DFT results

Compound & Symmetry & System & Method & Remark & Result \\
\hline
baddeleyite-type HfO2 & - & Nb–O defect pair (Nb(Hf)–O(i)), charge -1 & r2SCAN meta-GGA & - & Bader charge of O (mean over 2 atoms 4.1 Å from the defect's centre, the lower in value of 2 sorts there) -1.35 e; Bader charge of O (one atom 4.1 Å from the defect's centre, the higher in value of 2 sorts there) -1.26 e; Bader charge of O (one atom 5.0 Å from the defect's centre) -1.36 e \\
Al2O3(0001) (α phase, hydroxylated, terminal OH: 5.1 nm⁻², bridging OH: 5.1 nm⁻²) & - & O atom (bonded to H and C; accepting an H bond from O, donating an H bond to O) of intact adsorbed acetylacetone (enol), coverage 0.73 per nm² & r2SCAN on r2SCAN+rVV10 geometries & a bond of the surface opens & Bader charge of O (ground state) -1.26 e; Bader charge of O (with the core hole, counting its charge) -0.76 e; adsorbate's gain of Bader electrons with the core hole (which overstates the charge transfer) 0.15 \\
clean h-La2O3(0001) surface & - & surface O atom (bonded to 3 La, and to Ru of the adsorbate; 0.1 Å above the adsorbate-free surface's top heavy atom) beside intact adsorbed RuO4, coverage 0.83 per nm² & r2SCAN on r2SCAN+rVV10 geometries & a little less sure, as it converged slowly & Bader charge of O (with the core hole, counting its charge) -0.82 e \\
ordered Hf0.5Zr0.5O2 & Pc & Al–W defect pair (Al(Zr)–W(Hf)), polar orthorhombic phase, Hf and Zr in alternate (001) planes, charge +1 & r2SCAN meta-GGA & - & Bader charge of O (one atom 1.3 Å from the defect's centre) -1.15 e; Bader charge of O (one atom 1.7 Å from the defect's centre) -1.41 e; Bader charge of O (one atom 2.2 Å from the defect's centre) -1.23 e; Bader charge of O (mean over 2 atoms 2.5 Å from the defect's centre, the lower in value of 2 sorts there) -1.42 e; Bader charge of O (one atom 2.5 Å from the defect's centre, the higher in value of 2 sorts there) -1.16 e; Bader charge of O (one atom 2.8 Å from the defect's centre) -1.29 e \\
NH2-functionalized α-cristobalite SiO2(101) (4.9 groups/nm²) & - & O atom (in C4H10AlO; bonded to C and Al; accepting an H bond from N) of the adsorbed product of the step N-H* + AlMe2(OiPr) → N-AlMe(OiPr)* + CH4, coverage 0.61 per nm² & r2SCAN on r2SCAN+rVV10 geometries & one of several forms of this termination; the surface is metastable, as it has a lower form; the product may have lower forms & Bader charge of O (ground state) -1.38 e; Bader charge of O (with the core hole, counting its charge) -0.78 e; adsorbate's gain of Bader electrons with the core hole (which overstates the charge transfer) 0.12 \\
monoclinic ZrO2 & - & Al–Ta defect pair (Al(Zr)–Ta(Zr)), charge 0 & r2SCAN meta-GGA & - & Bader charge of O (one atom 1.0 Å from the defect's centre) -1.35 e; Bader charge of O (one atom 1.7 Å from the defect's centre) -1.25 e; Bader charge of O (one atom 2.4 Å from the defect's centre) -1.43 e; Bader charge of O (one atom 2.5 Å from the defect's centre) -1.25 e; Bader charge of O (one atom 2.7 Å from the defect's centre) -1.43 e; Bader charge of O (one atom 2.9 Å from the defect's centre) -1.34 e \\
amorphous Ta2O5 with a surface OH density of 4.7 nm⁻² & - & surface O atom (bonded to 2 Ta, and to Al of the adsorbate; 2.2 Å below the adsorbate-free surface's top heavy atom) beside the adsorbed product of the step O-H* + O-AlMeCl* → (O)2AlCl* + CH4 (earlier: AlMe2Cl monomer binds at O-H and loses Me as CH4), coverage 0.79 per nm² & r2SCAN on r2SCAN+rVV10 geometries & one small patch, and a learned potential made the glass; the surface is metastable, as it has a lower form; the product may have lower forms & Bader charge of O (ground state) -1.41 e; Bader charge of O (with the core hole, counting its charge) -0.85 e \\
beta-Ga2O3 & C2/m & Hf on Ga's site next to Li on Ga's site, charge -1, on the Ga site with 6 O at 1.94 to 2.07 Å & r2SCAN meta-GGA & - & Bader charge of O (one atom 1.3 Å from the defect's centre) -1.28 e; Bader charge of O (one atom 1.6 Å from the defect's centre) -1.32 e; Bader charge of O (one atom 2.4 Å from the defect's centre) -1.30 e; Bader charge of O (one atom 2.5 Å from the defect's centre) -1.31 e; Bader charge of O (one atom 2.6 Å from the defect's centre) -1.32 e; Bader charge of O (one atom 2.7 Å from the defect's centre) -1.34 e \\